Formula  Space group  Case  Functional  Remark  Result
interstitial H in amorphous In-Ga-Zn oxide (In:Ga:Zn = 5:1:3)  -  -  HSE06 (relaxed in HSE06)  a learned potential made the glass; not checked against measurements; the RPA puts such levels lower in energy; some of its traps are shallow in r2SCAN, and may ionise in a larger cell  standard deviation over samples of the transition level (+1/-1, between each charge's most stable site) 0.07 eV
TiI4 + AlH2 → AlH2I + TiI3 reaction with all species adsorbed on Al-terminated Al3Ti(110)  -  -  RPBE//rev-vdW-DF2  this method puts whole depositions too far uphill  reaction energy (each species adsorbed separately) -0.40 eV
C–Cl pair (neutral atoms, isolated)  -  lowest electronic state found, relative to the separate atoms  scalar-relativistic ωB97M-V  not checked against measurements  interaction energy (0.1 Å apart) 7738.3 eV; interaction energy (0.125 Å apart) 5445.9 eV; interaction energy (0.15 Å apart) 4038.4 eV; interaction energy (0.2 Å apart) 2449.3 eV; interaction energy (0.25 Å apart) 1585.5 eV; interaction energy (0.3 Å apart) 1062.6 eV
Ir growth on Ir(111) by thermal ALD, half-cycle A: IrCl3, half-cycle B: N2H4  -  doses: 10 Pa for 2 s then 100 Pa for 10 s, with 5 s purges  a mean-field microkinetic model on RPBE//rev-vdW-DF2 (worse than guessing on published processes)  this model missed its lab check; no growth of Ir; that may be false, as this functional puts deposition too far uphill  net Ir growth per cycle (100 °C) 0.00 atoms/nm²
wurtzite Al0.67Sc0.33N with Gd on 16.7% of the cation sites  -  stress-free, one quasi-random Al24Sc16Gd8N48 cell, uniform polarization reversal through the layered hexagonal structure  PBEsol  -  spontaneous polarization (half the charge switched along c) 90.4 μC/cm²
Na adsorbed on free-standing monolayer 1T-HfS2  -  -  rev-vdW-DF2  depends on the cell's size; not checked against measurements  formation energy when neutral (from bcc Na) -1.31 eV
gas-phase reaction AsF3 + NH3 → AsF2(NH2) + HF  -  -  transition-state theory on ωB97M-V//PBE0-D3(BJ)  not checked against measurements; the barrier from the reactants' complex may be much higher  log10 of the rate per molecule in s⁻¹ under 100 Pa of the co-reactant (200 °C) -3.6; log10 of the rate per molecule in s⁻¹ under 100 Pa of the co-reactant (300 °C) -2.5; log10 of the rate per molecule in s⁻¹ under 100 Pa of the co-reactant (400 °C) -1.7
*HCOOH + *F → *HCOO + *HF on W(110)  -  -  r²SCAN+rVV10//rev-vdW-DF2  the same calculation in rev-vdW-DF2 missed its lab check; the top lies below the separated reactants or products  activation barrier from the separately adsorbed reactants 0.35 eV
gas-phase reaction V(OMe)4 + NH3 → V(NH2)(OMe)3 + MeOH  -  -  ωB97M(2)//PBE0-D3(BJ)  not checked against measurements  reaction enthalpy at 298 K 48.6 kJ/mol
cristobalite-like GeSe2  I-42d  Mg on Ge's site  r²SCAN+rVV10  -  distance from the Mg atom to its nearest neighbour, Se (charge 0) 2.46 Å; displacement of the Mg atom from the lattice site (charge 0) 1.66 Å; distance from the Mg atom to its nearest neighbour, Se (charge -1) 2.51 Å; displacement of the Mg atom from the lattice site (charge -1) 0.11 Å; distance from the Mg atom to its nearest neighbour, Se (charge -2) 2.54 Å; displacement of the Mg atom from the lattice site (charge -2) 0.02 Å
H2O/2OH defect from one additional water molecule in amorphous In-Ga-Zn-O (cation composition 1:3:2)  -  at a site beside a void where it rests at charge 0 as two hydroxyls, with O bonded to Ga at 1.91 Å, Zn at 2.05 Å, and O bonded to Zn at 2.03 Å, Zn at 2.06 Å, In at 2.17 Å, Fermi level at the conduction band minimum, against water vapour  HSE06 (relaxed in HSE06)  a learned potential made the glass; not checked against measurements, and a related check on crystals missed; without dispersion; one site in one model; includes a lasting rearrangement of the glass  formation energy (charge 0) -1.18 eV
Mg-doped layered hexagonal ZnO (16.7% of cation sites, layers held flat)  -  stress-free, one quasi-random Zn40Mg8O48 cell  LDA  not checked against measurements  energy relative to the wurtzite phase 88.4 meV per formula unit
hydrolytic cleavage of the Si-C bond in aqueous Si(OH)3-CH3 (a cluster representing a low-k OSG dielectric)  -  3 further explicit waters, in pure water, a second alternative to the lowest path found, dissociative path  LC-ωPBE-D3(BJ)/SMD//B3LYP-D4  this method missed its lab check  Gibbs energy barrier at 25 °C (largest rise from the reactants or any minimum reached first) 207.0 kJ/mol
(Al2Ga)≡N• dangling bond near the Si3N4/polar Al0.25Ga0.75N interfaces  -  0.8 Å into the Al0.25Ga0.75N from interface 2, the N face, (000-1), of Al0.25Ga0.75N against Si3N4, total charge 0, reaction: N-H + H′2 → N-H′ + HH′  r2SCAN  one path at one site in one model; an end point may not be fully relaxed; more than one step, with one saddle converged; not checked against measurements  energy of the transition state relative to the neutral passivated site alone and H2 in the gas 1.21 eV
amorphous Si3N4 with 4.3 NH2 and 4.3 NH per nm²  -  reaction [C5H7O2]* + Ru(EtCp)(dmpd) → dmpd* + [C5H7O2]Ru(EtCp) (Ru(EtCp)(dmpd) = (2,4-dimethylpentadienyl)(ethylcyclopentadienyl)ruthenium) at a full inhibitor layer of acetylacetone (enol) (bound by Hacac + NH2* → C5H7O2* + NH3; 3.4 per nm²), less one molecule per cell,, 1.16 nm² cell  rev-vdW-DF2//r²SCAN+rVV10  not checked against measurements; from a constrained structure, not a true saddle; its edge-sharing tetrahedra may be unusually reactive; one patch of a glass that a learned potential made; the slab has a lower form  transition-state energy (relative to the separated reactants) 6.29 eV
amorphous form of AlF3  -  reaction Al(C2H5)2* + F* + C2H6(g) → Al(C2H5)3* + HF(g) at a top Al atom (originally bonded to 5 F), 1.39 nm² cell  r²SCAN+rVV10  not checked against measurements; a state may be metastable; one site of one small amorphous model  reaction energy of the ligand's uptake 3.20 eV
gaseous BO2  -  name: boron dioxide  ωB97X-D3(BJ)  -  Hirshfeld charge on the B atom 0.41 e; Hirshfeld charge on each O atom -0.20 e; Hirshfeld spin population on the B atom -0.05; Hirshfeld spin population on each O atom 0.53
a-InGaZnO4 (cooling rate 3 K/ps)  -  Ga atom (bonded to 4 O; 2.87 Å from the defect) at interstitial H (charge -1; as H on metal; nearest metals In at 1.8 Å, Ga at 2.7 Å, Zn at 2.9 Å, Ga at 2.9 Å and In at 2.9 Å)  LAK on r²SCAN geometries  such values missed their lab check; a learned potential made the glass; usually not the lowest form at this charge; includes a lasting rearrangement of the glass  quadrupole coupling C_Q of ⁷¹Ga 10.8 MHz
monoclinic ZrO2  P2_1/c, monoclinic  arsenic substitutional on zirconium (As_Zr), in its lowest form at each charge  r2SCAN  not checked against measurements  lowest principal value of the elastic dipole (positive if it expands the crystal) (charge -1, Fermi level at the valence band top) 3.3 eV; middle principal value of the elastic dipole (positive if it expands the crystal) (charge -1, Fermi level at the valence band top) 6.8 eV; highest principal value of the elastic dipole (positive if it expands the crystal) (charge -1, Fermi level at the valence band top) 11.3 eV
Cu replacing Al at the Σ9 (221) symmetric tilt boundary about [1-10] in CsCl-type NiAl  -  substituting for Al 0.2 Å from the boundary plane, one solute atom per 0.74 nm²  r2SCAN  not checked against measurements  segregation energy from a substitutional site in bulk NiAl (negative if bound) -0.09 eV
clean wurtzite ZnO(10-10) surface  -  etch step *OH + *OH → *O + H2O(g) (H2O forming from OH and a neighbouring OH; once the site has reacted with 2 HCl), 1.34 nm² cell  r²SCAN+rVV10  not checked against measurements; other bonds change too; the initial surface may have a lower form  reaction energy (to the separated products, at the best site found) 1.99 eV
a-In–Ga–Zn–O with cation ratio In:Ga:Zn = 3:1:1  -  In atom (bonded to 6 O; 2.67 Å from the defect) at interstitial H (charge -1; as a hydroxyl; nearest metals In at 2.7 Å, In at 2.8 Å, In at 2.9 Å, Ga at 2.9 Å and Zn at 3.1 Å)  LAK on r²SCAN geometries  such values missed their lab check, which had only other elements; a learned potential made the glass; it may ionize in a larger cell; metals trap two of the electrons, and in HSE06 such forms are almost never as stable as charge +1; includes a lasting rearrangement of the glass  quadrupole coupling C_Q of ¹¹⁵In 242 MHz
W/h-BN free-standing monolayer with a pentagon-heptagon grain boundary, tilt angle 21.8°, homoelemental B-B bonds (one W atom)  -  -  rev-vdW-DF2 on r²SCAN+rVV10 geometries  not checked against measurements; assumes that the spin changes freely  barrier to pass through the sheet from where it lands (from above) 0.99 eV; barrier to pass through the sheet from where it lands (from below) 0.76 eV
wurtzite-structure AlN with 50% of its cation sites occupied by Sc  -  (0001) film at 0% biaxial strain, one quasi-random Al24Sc24N48 cell  r²SCAN+rVV10  this method missed its lab check  electromechanical coupling kt² 43.9 %
rearranged form of bare C54-TiSi2(001), after adsorbing 3.8 Cl per nm²  -  1.57 nm² cell  r²SCAN+rVV10  a rebuilt layer, which a real surface needn't reach  number of broken back bonds in the cell 13
half-Heusler MgPtSb  F-43m, cubic  -  PBEsol  not checked against measurements  Fermi surface area summed over both spins 26.7 Å⁻²; mean Fermi velocity 8.81 ×10⁵ m/s; density of states at the Fermi level 0.420 states/(eV atom)
otherwise hydrogen-terminated Si(001)-2×1 surface  -  reaction GeH3Cl(g) → GeH3* + Cl* (dissociative adsorption) at the two atoms of one dimer (bare Si and bare Si), 2.36 nm² cell  transition-state theory on HSE06-D3(BJ)//r²SCAN+rVV10  r2SCAN+rVV10 missed its lab check on barriers  log10 of the rate of crossing the barrier in s⁻¹ (from the gas at 1 Torr, per free site, 800 °C) 4.2; log10 of the rate of crossing the barrier in s⁻¹ (from the gas at 1 Torr, per free site, 1000 °C) 4.0; log10 of the rate constant of crossing the barrier in s⁻¹ (from the adsorbed state, 400 °C) 11.7; log10 of the rate constant of crossing the barrier in s⁻¹ (from the adsorbed state, 600 °C) 11.8; log10 of the rate constant of crossing the barrier in s⁻¹ (from the adsorbed state, 800 °C) 11.9; log10 of the rate constant of crossing the barrier in s⁻¹ (from the adsorbed state, 1000 °C) 12.0
diamond-structure Ge (Fd-3m) in which B replaces 0.781% of the atoms (N_B = 3.4×10²⁰ cm⁻³)  -  periodic array of neutral dopants, at the undoped r2SCAN lattice, no spin-orbit coupling, conduction band edge taken at L  TASK on r²SCAN geometries  the same calculation in HSE06 missed its lab check; the band edge that is followed isn't the host's outermost in this method  theoretical change in the band gap (undoped host with as many holes in jellium) 0.004 eV
Ru at the (310)[001] Σ5 STGB of bcc Mo  -  substituting for Mo, 1.27 solute atoms per nm²  LAK + Landauer transport  the same calculation in r2SCAN missed its lab check on pure metals' clean boundaries; may not be converged  specific resistance added to the clean boundary's 0.030 fΩ m²; specific resistance 0.734 fΩ m²; mean electron reflection probability 46.4 %; Landauer conductance per area 0.6332 ×10¹⁵ S/m²
adsorbate-free Mo(110) against model SiOCH (methylated a-SiO2, 2.8 Si-bound CH3 and 1.4 OH per square nanometre)  -  initial uptake of bis(ethylbenzene)molybdenum with no inhibitor, precursor at 10 Pa  transition-state theory on rev-vdW-DF2//r²SCAN+rVV10 (no better than guessing on published processes)  this method missed its lab check on sticking probabilities; first steps on ideal surfaces, not a film's selectivity; one patch of a glass that a learned potential made; the limits are for a further step that takes 1 s or no time; the slab may have a lower form; this approach missed its lab check on selectivity; uptake on Mo(110) may be too high; uptake on SiOCH may be too low  lower limit of log10 of the uptake rate on Mo(110) over that on SiOCH (150 °C) 13.7; lower limit of log10 of the uptake rate on Mo(110) over that on SiOCH (250 °C) 12.1; lower limit of log10 of the uptake rate on Mo(110) over that on SiOCH (350 °C) 11.0; upper limit of log10 of the uptake rate on Mo(110) over that on SiOCH (150 °C) 15.3; upper limit of log10 of the uptake rate on Mo(110) over that on SiOCH (250 °C) 16.1; upper limit of log10 of the uptake rate on Mo(110) over that on SiOCH (350 °C) 16.6
the C11b MoSi2(110) / 3 atomic planes of N-terminated rock-salt TiN(111) / C11b MoSi2(110) junction  -  listed from the bottom up, matched at 3:7:3 surface cells, strained by up to 0.8%, each crystal's close-packed rows turned from the last one's by 19° then 19°  r2SCAN  an idealized interface  net Bader charge per area of the lower MoSi2 10.6 e/nm²; net Bader charge per area of the TiN -21.3 e/nm²; net Bader charge per area of the upper MoSi2 10.6 e/nm²
Ge interstitial in a-Ta36Si14N50  -  relaxed from the largest voids, mean over sites  RPBE on r²SCAN geometries  the same calculation in r2SCAN missed its lab check; a learned potential made the glass; the glass settled further at some sites; other atoms move most in some hops; single hops understate the barrier to diffusion  barrier of the easiest single hop 1.19 eV; solution energy at the easiest hop's saddle (against bulk Ge) 2.53 eV